{"formula": "As3In6NP2", "sg": "P31m", "xc": "PBE", "density ρ [g/cm³]": 5.302, "mean nearest-neighbour (NN) spacing [Å]": 2.445, "unit-cell edge length a [Å]": 7.225, "unit-cell edge length c [Å]": 6.856, "mean distance between the In site and its first-shell neighbors [Å]": 2.483}
{"formula": "MgO2Sn", "sg": "P42mc", "xc": "r2SCAN", "density ρ [g/cm³]": 4.090, "mean nearest-neighbour (NN) spacing [Å]": 2.041, "unit-cell edge length a [Å]": 5.475}
{"formula": "CaGe4S5", "sg": "I4/mmm", "xc": "PBEsol", "density ρ [g/cm³]": 4.102, "mean nearest-neighbour (NN) spacing [Å]": 2.627, "unit-cell edge length a [Å]": 3.824, "unit-cell edge length c [Å]": 27.18, "average Ca-site bond length (6 nearest neighbors) [Å]": 2.744}
{"formula": "FeMnNiPt", "sg": "Pmmm", "xc": "PBE", "density ρ [g/cm³]": 11.52, "mean nearest-neighbour (NN) spacing [Å]": 2.630, "unit-cell edge length a [Å]": 3.656, "b [Å]": 3.782, "unit-cell edge length c [Å]": 3.800, "average Fe-site bond length (12 nearest neighbors) [Å]": 2.649}
{"formula": "In8LaMn4", "sg": "I4/mmm", "xc": "PBEsol", "density ρ [g/cm³]": 8.338, "mean nearest-neighbour (NN) spacing [Å]": 2.840, "unit-cell edge length a [Å]": 9.584, "unit-cell edge length c [Å]": 5.538, "mean distance between the In site and its first-shell neighbors [Å]": 3.065}
{"formula": "PtCuAl2", "sg": "P4/mmm", "xc": "PBE", "density ρ [g/cm³]": 9.189, "mean nearest-neighbour (NN) spacing [Å]": 2.631, "unit-cell edge length a [Å]": 3.126, "unit-cell edge length c [Å]": 5.781, "average Pt-site bond length (8 nearest neighbors) [Å]": 2.660}
{"formula": "Al2RhRu", "sg": "P2/m", "case": "P2/m order", "xc": "r2SCAN", "density ρ [g/cm³]": 8.114, "mean nearest-neighbour (NN) spacing [Å]": 2.555, "unit-cell edge length a [Å]": 5.156, "b [Å]": 4.214, "unit-cell edge length c [Å]": 7.290, "conventional unit cell angle β [deg]": 90.07}
{"formula": "RuSi", "sg": "Fm-3m", "xc": "PBE", "density ρ [g/cm³]": 7.361, "mean nearest-neighbour (NN) spacing [Å]": 2.442, "unit-cell edge length a [Å]": 4.885, "d_min(Ru–any atom) [Å]": 2.442, "measured": "RuSi (cubic): density = 8.246 g/cm³"}
{"formula": "Mg2SnCdO4", "sg": "I4mm", "xc": "PBEsol", "density ρ [g/cm³]": 5.635, "mean nearest-neighbour (NN) spacing [Å]": 2.175, "unit-cell edge length a [Å]": 3.131, "unit-cell edge length c [Å]": 20.66, "average Cd-site bond length (4 nearest neighbors) [Å]": 2.257}
{"formula": "niobium trialuminide (NbAl3)", "sg": "Cmmm", "xc": "r2SCAN", "density ρ [g/cm³]": 4.449, "mean nearest-neighbour (NN) spacing [Å]": 2.727, "unit-cell edge length a [Å]": 5.453, "b [Å]": 8.330, "unit-cell edge length c [Å]": 2.857, "average Nb-site bond length (12 nearest neighbors) [Å]": 2.844, "measured": "NbAl3 (I4/mmm): density = 4.5 g/cm³"}
{"formula": "zinc orthostannate (Zn2SnO4)", "sg": "I-42d", "xc": "PBEsol", "density ρ [g/cm³]": 5.963, "mean nearest-neighbour (NN) spacing [Å]": 1.963, "unit-cell edge length a [Å]": 7.284, "unit-cell edge length c [Å]": 6.580, "average Sn-site bond length (4 nearest neighbors) [Å]": 1.988, "measured": "Zn2SnO4 (spinel, Fd-3m): density = 6.393 g/cm³ (X-ray density)"}
{"formula": "ordered AlTe0.5S0.5", "sg": "Fmmm", "xc": "r2SCAN", "density ρ [g/cm³]": 3.446, "mean nearest-neighbour (NN) spacing [Å]": 2.566, "unit-cell edge length a [Å]": 6.260, "b [Å]": 11.21, "unit-cell edge length c [Å]": 11.73, "mean distance between the Al site and its first-shell neighbors [Å]": 3.097}
{"formula": "CdOSeZn", "sg": "I212121", "xc": "PBE", "density ρ [g/cm³]": 5.813, "mean nearest-neighbour (NN) spacing [Å]": 2.201, "unit-cell edge length a [Å]": 5.254, "b [Å]": 5.474, "unit-cell edge length c [Å]": 10.84, "average O-site bond length (4 nearest neighbors) [Å]": 2.139}
{"formula": "Hf2SSeTe2", "sg": "P3m1", "xc": "rev-vdW-DF2", "density ρ [g/cm³]": 7.508, "mean nearest-neighbour (NN) spacing [Å]": 2.699, "unit-cell edge length a [Å]": 3.795, "unit-cell edge length c [Å]": 12.83, "average Hf-site bond length (6 nearest neighbors) [Å]": 2.747}
{"formula": "AlIn2N3", "sg": "C2/m", "xc": "r2SCAN", "density ρ [g/cm³]": 7.281, "mean nearest-neighbour (NN) spacing [Å]": 2.140, "unit-cell edge length a [Å]": 10.04, "b [Å]": 4.491, "unit-cell edge length c [Å]": 6.362, "conventional unit cell angle β [deg]": 108.2}
{"formula": "AgAlB4C4", "sg": "P2/m", "xc": "PBE", "density ρ [g/cm³]": 3.876, "mean nearest-neighbour (NN) spacing [Å]": 1.686, "unit-cell edge length a [Å]": 4.718, "b [Å]": 2.769, "unit-cell edge length c [Å]": 7.657, "conventional unit cell angle β [deg]": 104.4}
{"formula": "MoS4Zr", "sg": "P-6m2", "xc": "PBE+D3(BJ)", "density ρ [g/cm³]": 4.533, "mean nearest-neighbour (NN) spacing [Å]": 2.483, "unit-cell edge length a [Å]": 3.335, "unit-cell edge length c [Å]": 12.00, "average Zr-site bond length (6 nearest neighbors) [Å]": 2.522}
{"formula": "Cd3SeTe2", "sg": "P-6m2", "xc": "PBEsol", "density ρ [g/cm³]": 7.181, "mean nearest-neighbour (NN) spacing [Å]": 2.932, "unit-cell edge length a [Å]": 4.115, "unit-cell edge length c [Å]": 10.59, "mean distance between the Cd site and its first-shell neighbors [Å]": 2.987}
{"formula": "CuINZn", "sg": "R3m", "xc": "PBE", "density ρ [g/cm³]": 6.221, "mean nearest-neighbour (NN) spacing [Å]": 2.309, "unit-cell edge length a [Å]": 3.420, "unit-cell edge length c [Å]": 21.33, "average Cu-site bond length (3 nearest neighbors) [Å]": 2.353}
{"formula": "Sr2AlBiO6", "sg": "P4/mmm", "xc": "PBEsol", "density ρ [g/cm³]": 6.532, "mean nearest-neighbour (NN) spacing [Å]": 2.108, "unit-cell edge length a [Å]": 4.023, "unit-cell edge length c [Å]": 7.965, "average Al-site bond length (6 nearest neighbors) [Å]": 1.982}
{"formula": "MoNb2N3", "sg": "P-3m1", "xc": "PBEsol", "density ρ [g/cm³]": 8.709, "mean nearest-neighbour (NN) spacing [Å]": 2.166, "unit-cell edge length a [Å]": 3.088, "unit-cell edge length c [Å]": 7.476, "average Mo-site bond length (6 nearest neighbors) [Å]": 2.171}
{"formula": "Cu2SnO4", "sg": "I-42m", "xc": "r2SCAN", "density ρ [g/cm³]": 5.966, "mean nearest-neighbour (NN) spacing [Å]": 1.948, "unit-cell edge length a [Å]": 5.350, "unit-cell edge length c [Å]": 6.025, "average Sn-site bond length (4 nearest neighbors) [Å]": 1.990}
{"formula": "S5SbTa", "sg": "I4mm", "xc": "PBE", "density ρ [g/cm³]": 2.925, "mean nearest-neighbour (NN) spacing [Å]": 2.372, "unit-cell edge length a [Å]": 6.151, "unit-cell edge length c [Å]": 13.89, "average S-site bond length (2 nearest neighbors) [Å]": 2.597}
{"formula": "SnTe8W", "sg": "P422", "xc": "PBEsol", "density ρ [g/cm³]": 6.760, "mean nearest-neighbour (NN) spacing [Å]": 2.853, "unit-cell edge length a [Å]": 6.448, "unit-cell edge length c [Å]": 7.817, "average Sn-site bond length (8 nearest neighbors) [Å]": 3.200}